DFT results

According to r2SCAN+rVV10, PrMg(111) [Pm-3m] on top of La<sub>4</sub>Ti<sub>3</sub>O<sub>12</sub>(0001) [R-3] (remark: this method failed a lab check: work of separation) has a work of separation of 2.33 J/m².
According to r2SCAN+rVV10, Pbcm CaNb2O4(010) on Fd-3m ZnGa2O4(111) has a work of separation of 2.67 J/m², a shortest distance across of 1.93 Å and an interface dipole of -0.852 eV.
At the r2SCAN+rVV10 level, Fm-3m BaTe(100) on F-43m GaAs(100) shows a work of separation of 0.505 J/m², a shortest distance across of 2.71 Å and an interface dipole of -1.15 eV.
At the r2SCAN+rVV10 level, Co<sub>2</sub>MnSi(110) [Fm-3m] on top of MgAg(110) [Pm-3m] shows a work of separation of 2.62 J/m², a shortest distance across of 2.65 Å and a contact potential of 0.576 eV.
According to r2SCAN+rVV10, SrTiO<sub>3</sub>(100) [Pm-3m] on top of NaCl(100) [Fm-3m], lattice match 2 has a work of separation of 0.389 J/m², a shortest distance across of 2.54 Å and an interface dipole of 0.302 eV.
At the r2SCAN+rVV10 level, Au(100) [Fm-3m] on top of SrMg<sub>2</sub>Sb<sub>2</sub>(10-11) [P-3m1], lattice match 4 (remark: this method failed a lab check: work of separation) shows a work of separation of 1.35 J/m².
At the r2SCAN+rVV10 level, C(0001) [P6<sub>3</sub>/mmc] on top of Zr<sub>3</sub>N<sub>4</sub>(100) [Pnma] (remark: this method failed a lab check: work of separation) shows a work of separation of 0.439 J/m².
According to r2SCAN+rVV10, TmTl(110) [Pm-3m] on top of V(110) [Im-3m] has a work of separation of 2.98 J/m², a shortest distance across of 2.72 Å and a contact potential of -1.10 eV.
At the r2SCAN+rVV10 level, HfC(100) [Fm-3m] on top of Cu(100) [Fm-3m], lattice match 2 shows a work of separation of 2.60 J/m², a shortest distance across of 2.02 Å and a contact potential of -0.322 eV.
At the r2SCAN+rVV10 level, Ba<sub>3</sub>P<sub>14</sub>(010) [P2<sub>1</sub>/c] on top of SnO<sub>2</sub>(110) [P4<sub>2</sub>/mnm] shows a work of separation of 1.26 J/m², a shortest distance across of 2.51 Å and an interface dipole of -1.13 eV.
At the r2SCAN+rVV10 level, NiF<sub>2</sub>(110) [P4<sub>2</sub>/mnm] on top of InSb(110) [F-43m] shows a work of separation of 0.873 J/m², a shortest distance across of 2.28 Å and an interface dipole of 1.24 eV.
According to r2SCAN+rVV10, Pna21 ZnSiN2(010) on C2/c BiVO4(010) has a work of separation of 2.15 J/m², a shortest distance across of 1.67 Å and an interface dipole of -0.447 eV.